Computed values

Formula & Case & Theory & Remark & Relative energy of the parent bulk polymorph, referenced to bulk monoclinic P21/c [meV per cation] \\
\hline
a free-standing (001) film of 6 cation layers cut from polar orthorhombic (Pca21) ZrO2 & polar axis c, with 1 × (O replaced by NH) on each face per 27 Å² cell, faces named by its polarization as cut & r²SCAN on r²SCAN+rVV10 geometries & not checked against measurements & 50.0 \\
a free-standing (001) film of 6 cation layers cut from tetragonal (P42/nmc) Hf0.5Zr0.5O2 & indexed on a 3.6 × 3.6 × 5.2 Å cell, Hf and Zr in alternate planes, with 3 H2O taken up on each face per 26 Å² cell & HSE06 on r²SCAN+rVV10 geometries & not checked against measurements & 124.3 \\
a free-standing (001) film of 2 cation layers cut from polar orthorhombic (Pca21) HfO2 & polar axis c, 1×2 cell, with 1 × (O²⁻ added on the positive face and O²⁻ taken off on the negative face) per 52 Å² cell, faces named by its polarization as cut & LDA on r²SCAN+rVV10 geometries & not checked against measurements & 48.6 \\